Computed values

According to r²SCAN, La8Bi5Te (I-4, No. 82) has a weight gain in the first step of magnesium uptake of 4.3 %.
At the r²SCAN+rVV10 level, P6/mmm SrPd5(10-10) on Pnma PtGe(101) shows a W_sep of 3.26 J m⁻², a minimum distance across the interface d_min of 2.31 Å and a work function difference (SrPd5 minus PtGe) of 0.274 eV.
According to HSE06 + SOC, In0.3125Al0.375Ga0.3125N/Al0.875Ga0.125N on Al0.0625Ga0.9375N(0001) (remark: this method failed a lab check: barrier for holes) has a VBO (In0.3125Al0.375Ga0.3125N − Al0.875Ga0.125N) of 0.600 eV.
According to r²SCAN+rVV10 with HSE06 band edges, the BaAgP(10-12)/molybdenum diselenide (0001) heterointerface, coincidence cell 2 has a VBO (BaAgP − MoSe2) of 1.01 eV and a CBO (BaAgP − MoSe2) of 0.342 eV.
At the r²SCAN+rVV10 with HSE06 band edges level, the titanium cobalt antimonide (110)/gallium arsenide (110) heterointerface shows a VBO (TiCoSb − GaAs) of 0.362 eV and a CBO (TiCoSb − GaAs) of 0.457 eV.
At the r²SCAN+rVV10 level, I4/mcm Ir3Si(001) on R-3m Sb2Te3(0001) shows a minimum distance across the interface d_min of 2.59 Å and an interfacial dipole of 0.902 eV.
According to r²SCAN, Y2CuAl3 (Cm, No. 8) (remark: the crystal is unstable) has an energy liberated by reaction with solid Al of 0.79 eV per Al atom.
At the r²SCAN+rVV10 with HSE06 band edges level, the beryllium oxide (11-20)/ScPtSb(110) heterointerface shows a VBO (BeO − ScPtSb) of -5.02 eV and a CBO (BeO − ScPtSb) of 3.79 eV.